| Formula | Space group | Case | Theory | Cell volume per atom [Å^3/atom] |
|---|---|---|---|---|
| ZrNbC2 | P-6m2 | - | PBE | 13 |
| Ca3SiGe5 | No. 146 | under biaxial strain of -1.6% in the (0001) plane | PBE+D3(BJ) | 22 |
| ordered PbS0.5Se0.5 | No. 12 | - | LDA | 26 |
| ordered Zr0.25Ti0.75O2 | No. 115 | -0.75% strain applied along the [110] axis | PET-OMat-S (machine-learned potential) | 12 |
| MoMn | No. 123 | - | PBEsol | 13 |
| Li2SnWO6 | No. 83 | at 5 GPa | PET-OMAD-S (machine-learned potential) | 11 |
| MoTi | No. 221 | - | PBE | 16 |
| La2PbHfO6 | No. 148 | under biaxial strain of +1.5% in the (0001) plane | PET-MAD-S 1.6 (machine-learned potential) | 16 |
| TiCo2Ni | No. 123 | - | MACE-MPA-0 (machine-learned potential) | 12 |
| ordered W0.5Mo1.5N | No. 12 | under biaxial strain of -2% in the (010) plane | r2SCAN | 12 |
| WMoSi2C4 | No. 156 | - | PET-OMAD-S (machine-learned potential) | 11 |
| Hf2ZrTiO8 | No. 121 | - | PBE | 11 |